DFT results

orthorhombic Ga2GeSe [Pna21, no. 33], start: r²SCAN, carriers: electrons
functional: G0W0@r²SCAN
G0W0 electron effective mass along the lightest direction: 0.06 m0
G₀W₀ conduction-band effective mass in the heavy-mass direction: 0.08 m0
assured G0W0 electron DOS effective mass: 0.07 m0
G0W0 Fermi surface complexity factor for electrons: 0.9
assured n-type complexity factor calculated with G0W0: 0.9

trigonal Li4Cu3Ge2C6 [P321, no. 150]
functional: r2SCAN meta-GGA
ρ: 3.74 g/cm3
energy above the convex hull of competing phases: 60 meV atom⁻¹
cohesive energy: 4.88 eV atom⁻¹
total DOS at the Fermi energy: 0.13 per eV per atom

hexagonal Zr3BeB5 [P-62m, no. 189], (11-21) facet
functional: r2SCAN meta-GGA
surface energy σ: 2.88 J/m2

hexagonal TlSbO3 [P6322, no. 182], (0001) facet
functional: r²SCAN+rVV10
surface energy σ: 0.14 J/m2